Computed values

beta-Si₃N₄, magnesium–vacancy complex (MgSi–VN), charge -2, spin 1/2, on the N site with 3 Si at a mean 1.73 Å, about Cs symmetry, nucleus: N with 3 Si at 1.72 to 1.78 Å, 4.5 Å from the atom with the most spin by r²SCAN on HSE06 geometries → ¹⁴N nuclear quadrupole coupling constant -2.13 MHz, atomic spin population (Voronoi partitioning) 0.086 electrons
wurtzite ZnO (P6₃mc), nitrogen–hydrogen complex (N_O–Hᵢ), charge +1, spin 1/2, about Cs symmetry, nucleus: N with 1 H at 1.03 Å and 3 Zn at 1.98 to 2.30 Å, part of the defect and with the most spin by PBEsol on HSE06 geometries (remark: the sign means little, as η is near 1) → ¹⁴N nuclear quadrupole coupling constant 2.42 MHz
h-BN (P63/mmc), vacancy of B, at the measured lattice, charge -1, spin 1, about D3h symmetry, nucleus: N with 3 B at 1.44 to 1.47 Å, 2.45 Å from the atom with the most spin, mean of 6 alike by r²SCAN on HSE06 geometries → ¹⁴N nuclear quadrupole coupling constant -0.09 MHz, atomic spin population (Voronoi partitioning) 0.030 electrons
alpha-GaN, iron–vacancy complex (FeGa–VN), charge 0, spin 2, about Cs symmetry, nucleus: N with 3 Ga at 1.91 to 1.94 Å and 1 Fe at 2.02 Å, 2.02 Å from the atom with the most spin, mean of 2 alike by r²SCAN on HSE06 geometries → ¹⁴N nuclear quadrupole coupling constant -0.79 MHz, atomic spin population (Voronoi partitioning) 0.086 electrons
beta-Ga₂O₃ (C2/m), nitrogen at an interstitial site (Nᵢ), charge +2, spin 1/2, about C1 symmetry, nucleus: N with 2 O at 1.30 to 1.35 Å and 1 Ga at 1.98 Å, part of the defect and with the most spin by r²SCAN on HSE06 geometries → ¹⁴N nuclear quadrupole coupling constant 5.03 MHz, atomic spin population (Voronoi partitioning) 0.619 electrons
sinoite (Si₂N₂O), silicon-site titanium (TiSi), charge -1, spin 1/2, about C1 symmetry, nucleus: N with 2 Si at 1.67 Å and 1 Ti at 1.97 Å, 1.97 Å from the atom with the most spin by r²SCAN on HSE06 geometries → ¹⁴N nuclear quadrupole coupling constant 1.01 MHz, atomic spin population (Voronoi partitioning) 0.027 electrons
alpha-Al2O3 (R-3c), interstitial N, charge +2, spin 1/2, about C1 symmetry, nucleus: N with 2 O at 1.33 to 1.37 Å and 1 Al at 1.92 Å, part of the defect and with the most spin by r²SCAN on HSE06 geometries (remark: a lower, rearranged state exists) → ¹⁴N nuclear quadrupole coupling constant 5.35 MHz, atomic spin population (Voronoi partitioning) 0.663 electrons
anatase (TiO₂), oxygen-site nitrogen (NO), charge +2, spin 1/2, about Cs symmetry, nucleus: N with 1 O at 1.37 Å and 3 Ti at 1.97 to 2.69 Å, part of the defect and with the most spin by HSE06 hybrid DFT (remark: this charge is never the stable one; the sign means little, as η is near 1) → ¹⁴N nuclear quadrupole coupling constant -4.78 MHz, η 1
α-quartz SiO₂ (P3₂21), boron–nitrogen complex (BSi–NO), charge -1, spin 1/2, about C1 symmetry, nucleus: N with 1 B at 1.53 Å and 1 Si at 1.69 Å, part of the defect and with the most spin by r²SCAN on HSE06 geometries → ¹⁴N nuclear quadrupole coupling constant 5.67 MHz, atomic spin population (Voronoi partitioning) 0.864 electrons
monoclinic HfO₂, carbon–nitrogen complex (CO–NO), charge 0, spin 1/2, on the O site with 4 Hf at a mean 2.20 Å and the O site with 3 Hf at a mean 2.08 Å, about C1 symmetry, nucleus: N with 1 C at 1.46 Å and 4 Hf at 2.09 to 2.55 Å, part of the defect, 1.46 Å from the atom with the most spin by r²SCAN on HSE06 geometries (remark: this charge is never the stable one) → ¹⁴N nuclear quadrupole coupling constant 2.76 MHz, atomic spin population (Voronoi partitioning) 0.150 electrons
c-In₂O₃, oxygen-site nitrogen (NO), charge +3, spin 1, about C1 symmetry, nucleus: N with 1 O at 1.26 Å and 1 In at 2.32 Å, part of the defect and with the most spin by r²SCAN on HSE06 geometries → ¹⁴N nuclear quadrupole coupling constant 2.19 MHz, atomic spin population (Voronoi partitioning) 1.197 electrons
w-AlN, oxygen–vacancy complex (ON–VN), charge -1, spin 1/2, about Cs symmetry, nucleus: N with 4 Al at 1.88 to 2.01 Å, 2.01 Å from the atom with the most spin, mean of 2 alike by r²SCAN on HSE06 geometries → ¹⁴N nuclear quadrupole coupling constant 0.65 MHz, atomic spin population (Voronoi partitioning) 0.039 electrons
Ga1 In1 O4 Zn1 (P2/m), nitrogen–silicon complex (NO–SiGa), Ga and Zn ordered in rows, charge +1, spin 1/2, on the O site with 2 Ga and 2 Zn at a mean 2.03 Å, about C1 symmetry, nucleus: N with 1 Si at 1.76 Å, 1 Ga at 1.99 Å and 1 Zn at 2.04 Å, part of the defect and with the most spin by r²SCAN on HSE06 geometries → ¹⁴N nuclear quadrupole coupling constant 3.98 MHz, atomic spin population (Voronoi partitioning) 0.794 electrons